DFT results

trigonal Sr3FeNb2O9 (No. 164) was studied in r2SCAN, where its spin polarisation near the Fermi level equals -95.96 % and its maximum site-projected spin moment equals 3.779 μ_B.

VCd3 (Pm-3m) (-1.5% uniaxial strain along [110], other dimensions held) was studied in PBEsol (remark: not the ground state), where its spin polarisation near the Fermi level equals 27.18 %.